* aqueous cleavage of the Si-O bond of Si(OH)2-O in the ring Si(OH)2O(Si(OH)2O) (a cluster model of strained SiO2) by HF with H3O⁺, extra explicit H2O: 3, etchant: 1 mol/L, preassociated, mechanism: associative: ωB97M-V/C-PCM//B3LYP-D4 (remark: this method missed its lab check) ΔG(INT) vs. separated reactants (adduct, 25 °C) -11.8 kJ mol⁻¹
* Si-Si back-bond oxidation of corner SiF-Si on an H-saturated Si10 cluster mimicking a (111) silicon face, by H2O2 and HF in water, 3 additional explicit water molecules, 1 M preassociated etchant, stepwise oxidation: ωB97M-V/SMD//B3LYP-D4 (remark: this method missed its lab check; a structure keeps a stray imaginary mode) ΔG(INT) vs. separated reactants (adduct, 25 °C) 71.1 kJ mol⁻¹